Simulation summary

crystal & space group & case & method & calculated band gap E_g [eV] \\
\hline
tetragonal V2Mn intermetallic & #139 & -1% biaxial strain in the (110) plane & optB88-vdW & 0.00 \\